Simulation summary

According to rev-vdW-DF2, a 3-atom Pt cluster on Si(100)-(2×1):H with one H on each dimer atom (lowest-energy isomer located, incl. any surface reaction) (remark: the same calculation in r2SCAN+rVV10 missed its lab check; an atom lies within the surface; another search's cluster is lower in this method; it reacts with the surface, and a lower structure may well be missing) has a binding energy per atom against isolated adatoms (positive if bound) of 0.47 eV.